DFT results

According to HSE06, tetragonal CuAl2O4 (copper aluminate) (space group I4_1/amd) has a max abs(m) in Cu atomic spheres of 0.79 Bohr magnetons.
At the HSE06 level, monoclinic strontium uranium neptunium oxide Sr2UNpO6 (space group P2_1/c) shows a max abs(m) in Np atomic spheres of 2.62 Bohr magnetons and a max abs(m) in U atomic spheres of 1.67 Bohr magnetons.
According to HSE06, monoclinic VPb2OF6 (space group C2/c) has a max abs(m) in V atomic spheres of 0.73 Bohr magnetons.
At the HSE06 level, rhombohedral FeTi3V2P6O24 (space group R3) shows a max abs(m) in Fe atomic spheres of 3.47 Bohr magnetons and a max abs(m) in V atomic spheres of 2.31 Bohr magnetons.
According to HSE06, GdMnSbO6 (space group P312) has a max abs(m) in Gd atomic spheres of 6.89 Bohr magnetons and a max abs(m) in Mn atomic spheres of 2.65 Bohr magnetons.
At the HSE06 level, orthorhombic BaMnO4 (barium manganate) (space group P2_12_12_1) shows a max abs(m) in Mn atomic spheres of 0.81 Bohr magnetons.
At the HSE06 level, monoclinic barium cobalt tin oxide BaCo2Sn2O7 (space group C2/m) shows a max abs(m) in Co atomic spheres of 2.61 Bohr magnetons.
According to HSE06, trigonal magnesium manganese oxide Mg7Mn5O12 (space group P3m1) has a max abs(m) in Mn atomic spheres of 4.26 Bohr magnetons.